[HSE06 + SOC] thallium molybdenum telluride (TlMo3Te3) (#176): 300 K thermoelectric power (TEP) without doping = 25 μV/K, 600 K thermoelectric power (TEP) without doping = 8 μV/K, 900 K thermoelectric power (TEP) without doping = 1 μV/K